{"compound": "a-SiO₂ slab with 4.1 surface OH per nm²", "system": "reaction Ru(chd)(CO)3 → Ru(chd)(CO)2* + CO (Ru(chd)(CO)3 = tricarbonyl(1,3-cyclohexadiene)ruthenium) at a full inhibitor layer of bis(dimethylamino)dimethylsilane (bound by SiMe2(NMe2)2 + H* → SiC4H12N* + C2H7N; 2.1 per nm²), 1.45 nm² cell", "method": "ωB97M-V//r2SCAN+rVV10", "remark": "not checked against measurements; one patch of a glass that a learned potential made; the slab has a lower form", "transition-state energy relative to the separated reactants [eV]": 1.13, "ΔE‡ (from the adsorbed state) [eV]": 1.94, "TS energy on the inhibited surface relative to that on the uninhibited surface, each at its best site [eV]": 0.54, "reaction energy before product desorption, relative to the separated reactants [eV]": 0.75, "ΔE, separated reactants → separated products [eV]": 0.82}
{"compound": "zincblende InAs", "system": "Si substituting for As (Si_As), charge -1", "method": "HSE06", "Si-In bond length (4 nearest In atoms) [angstrom]": 2.56, "Si–In stretching force constant for the 4 nearest In neighbors [eV/Å²]": 6.9}
{"compound": "amorphous Ga-Zn mixed oxide with a molar Ga-to-Zn ratio of 1:1", "system": "Ga atom (neighbours O at 1.78, 1.84 and 1.91 Å; H at 1.67 Å; nearest metal Zn at 2.90 Å; 1.67 Å from the defect) at an O vacancy holding one H (charge -1; as H on metal; the missing O was bonded to 2 Ga and 2 Zn; nearest metals Zn at 1.9 Å, Ga at 2.1 Å, Ga at 2.1 Å, Zn at 2.2 Å and Zn at 3.2 Å)", "method": "r2SCAN", "remark": "not checked against measurements; a learned potential made the glass; metals trap two of the electrons, and in HSE06 such forms are almost never as stable as charge +1; without the cell's charged background, about 0.2 eV higher per unit of positive charge; with the core hole its sign may differ", "initial-state gallium 1s core-electron binding energy minus its mean value in the film without defects [eV]": 0.38, "Ga 1s binding energy shift in the initial-state approximation, relative to the same atom without the defect [eV]": 0.36}
{"compound": "Al(C₂H₅)₃Br + TaBr₄ → Al(C₂H₅)₂Br + Ta(C₂H₅)Br₄ reaction with all species adsorbed on Al-terminated Al₃Ta(110)", "method": "harmonic transition-state theory on rev-vdW-DF2", "remark": "this method missed its lab check on barriers; the barrier may be too low, as DFT didn't follow the whole path", "log₁₀(k1/s⁻¹), forward step, per site with θ = 1 for each adsorbed reactant, T = 200 °C": -7.9, "log₁₀(k1/s⁻¹), forward step, per site with θ = 1 for each adsorbed reactant, T = 300 °C": -4.3, "log₁₀(k1/s⁻¹), forward step, per site with θ = 1 for each adsorbed reactant, T = 400 °C": -1.9, "log10 of the reverse reaction rate per site in s⁻¹ at unit coverages and 300 °C": 0.5}
{"compound": "EtSH adsorbed on bare NiSi(010), in the setting Pnma, whose b is the shortest axis", "system": "coverage 0.89 per nm², intact", "method": "r2SCAN+rVV10", "remark": "the thin slab distorts; the surface is metastable, as it has a lower form; at best metastable, as a reacted form is lower in r2SCAN+rVV10", "slab deformation energy [eV]": 0.12, "distortion energy of the adsorbate, E_dist,ads [eV]": 0.01, "adsorbate-surface interaction energy E_int at the adsorbed geometry [eV]": -1.33, "change in nonlocal dispersion energy on adsorption [eV]": -0.31}
{"compound": "neutral Mn atom interacting with a neutral Kr atom in vacuum", "system": "lowest electronic state found", "method": "scalar-relativistic r2SCAN", "ΔE from the lowest to the next-lowest electronic configuration found at R = 0.3 Å [eV]": 0.37, "ΔE from the lowest to the next-lowest electronic configuration found at R = 0.35 Å [eV]": 0.18, "ΔE from the lowest to the next-lowest electronic configuration found at R = 0.4 Å [eV]": 0.07, "ΔE from the lowest to the next-lowest electronic configuration found at R = 0.45 Å [eV]": 0.37, "ΔE from the lowest to the next-lowest electronic configuration found at R = 0.5 Å [eV]": 0.62, "ΔE from the lowest to the next-lowest electronic configuration found at R = 0.9 Å [eV]": 0.48}
{"compound": "the reaction cyclo[CCHCH(O)CH2CH2CH]* → cyclo[CCCH2CH2CH(O)CH]* + H* on W(110)", "method": "harmonic transition-state theory on RPBE//rev-vdW-DF2", "base-10 logarithm of the forward reaction rate constant in s⁻¹ at 200 °C": 10.6, "base-10 logarithm of the forward reaction rate constant in s⁻¹ at 300 °C": 11.1, "base-10 logarithm of the forward reaction rate constant in s⁻¹ at 400 °C": 11.5, "log10 of the reverse reaction rate per site in s⁻¹ at unit coverages and 300 °C": 2.4}
{"compound": "SiH3(NMe2) adsorbed on bare RuAl(110)", "system": "coverage 1.00 per nm², intact", "method": "r2SCAN+rVV10", "remark": "at best metastable, as a reacted form is lower in r2SCAN+rVV10", "shortest N_ads–Ru_surf bond distance [angstrom]": 2.31, "largest change in silicon-nitrogen bond length on adsorption [angstrom]": 0.075, "largest change in carbon-nitrogen bond length on adsorption [angstrom]": 0.037}
{"compound": "gaseous SiH2(OiPr)", "system": "name: dihydrido(isopropoxo)silicon", "method": "ωB97M-V//ωB97X-D3(BJ)", "silicon 3p content of the orbital containing the added electron in the relaxed negative ion [%]": 66, "silicon 3s content of the orbital containing the added electron in the relaxed negative ion [%]": 20, "hydrogen 1s content of the orbital containing the added electron in the relaxed negative ion [%]": 9, "root-mean-square radius of the excess electron's orbital at the optimized anion geometry [angstrom]": 1.8}
{"compound": "In-Ga-Zn oxide (amorphous, 2:1:2 metal atomic ratio)", "system": "O atom (neighbours Ga at 1.78 Å (which has 4 O), Ga at 1.85 Å (4 O), In at 2.16 Å (6 O); 2.92 Å from the defect) at an O vacancy (charge +2; the missing O was bonded to 1 In and 2 Ga; nearest metals Ga at 2.6 Å, In at 2.7 Å, Ga at 2.8 Å, Zn at 3.3 Å and Ga at 3.3 Å), 1 eV broadening, energy scale calibrated to ZnO's measured peak", "method": "r2SCAN with a full core hole", "remark": "not checked against measurements; a learned potential made the glass", "cross section at the 1st of 2 maxima in the O K-edge NEXAFS spectrum [Mb]": 0.83, "maximum cross-section σ_max of O K-edge absorption peak 2 of 2 [Mb]": 1.00}
{"compound": "H-terminated Si(110) except at the reaction site", "system": "reaction GeH3CH3(g) → GeH2CH3* + H* (dissociative adsorption) at two bonded surface atoms (bare Si and bare Si), 1.25 nm² cell", "method": "transition-state theory on HSE06-D3(BJ)//r2SCAN+rVV10", "remark": "r2SCAN+rVV10 missed its lab check on barriers", "log10 of the rate constant in s⁻¹ from the adsorbed state at 800 °C": 10.6, "log10 of the rate constant in s⁻¹ from the adsorbed state at 1000 °C": 10.9}
{"compound": "tricarbonyl(2,3-dimethylbutadiene)ruthenium adsorbed on 4H-SiC(0001), with one OH on each top Si atom", "system": "coverage 1.02 per nm², intact", "method": "ωB97M-V//r2SCAN+rVV10", "remark": "not checked against measurements; an idealized termination", "E_slab+ads − E_slab − E_ads,free [eV]": -0.67}
{"compound": "complex formation step C₂H₃N₃ + [Au(H₂O)₄]³⁺ ⇌ [Au(C₂H₃N₃)(H₂O)₃]³⁺ + H₂O in aqueous medium", "system": "ligand, in any protonation state: 1,2,4-triazole", "method": "ωB97M-V/SMD//B3LYP-D4 with 12 explicit outer waters plus a DLPNO-CCSD(T) correction found without them", "remark": "the same calculation in ωB97M-V/SMD missed its lab check; the method's mean absolute error on like measurements is 2.3 log units", "binding constant expressed as log10 K at 25 °C": 10.3}
{"compound": "amorphous InGaZnO₄ generated with a cooling rate of 270 K/ps", "system": "Zn atom (bonded to 5 O; to 4 O without the defect; 2.99 Å from the defect) at an O vacancy holding one H (charge +1; as H on metal; the missing O was bonded to 1 In and 2 Zn; nearest metals Zn at 1.8 Å, In at 2.2 Å, Zn at 2.3 Å, In at 2.8 Å and Ga at 3.1 Å)", "method": "r2SCAN", "remark": "not checked against measurements; a learned potential made the glass; includes a lasting rearrangement of the glass; without the cell's charged background, about 0.2 eV higher per unit of positive charge; with the core hole its sign may differ", "initial-state zinc 1s core-electron binding energy minus its mean value in the film without defects [eV]": -0.25, "Zn 1s binding energy shift in the initial-state approximation, relative to the same atom without the defect [eV]": 0.03}
{"compound": "In-Ga-Zn oxide (amorphous, 10:1:1 metal atomic ratio)", "system": "O atom (bonded to 2 In and 1 Ga; 2.65 Å from the defect) at interstitial H (charge +1; as a hydroxyl; nearest metals In at 2.5 Å, In at 2.6 Å, Zn at 2.8 Å, In at 3.1 Å and Ga at 3.3 Å)", "method": "LAK on r2SCAN geometries", "remark": "such values missed their lab check; a learned potential made the glass; the sign means little, as η is near 1", "nuclear quadrupole coupling constant C_Q of ¹⁷O [MHz]": -4.50}
{"compound": "polar orthorhombic HfO₂ whose cation sites are 3.12% Y and 3.12% Sc, with 1.56% of the O sites vacant to compensate", "system": "stress-free, one quasi-random Hf30YScO63 cell", "method": "LDA", "remark": "not checked against measurements", "lattice constant a [angstrom]": 5.184, "lattice parameter b [angstrom]": 4.987, "lattice parameter c [angstrom]": 5.019}